DFT results

CuO₂Br (112̄0) in R3̄m, No. 166, 6.3 Å film by r²SCAN (remark: doubtful: it includes the strain energy of another functional's geometry) => specific surface energy 0.6 J m⁻²
InAl₂P₃ (010) in Cc, No. 9, 17.8 Å film by GGA-PBEsol => specific surface energy 0.8 J m⁻²
Ru₄RhAl₅ (110) in P4/mmm, No. 123, 8.4 Å film by r2SCAN+SOC (remark: doubtful: it includes the strain energy of another functional's geometry) => specific surface energy 2.4 J m⁻²
Sc₄AsSe₄ (001) in I4/m, No. 87, 10.8 Å film by GGA-PBEsol => specific surface energy 0.4 J m⁻²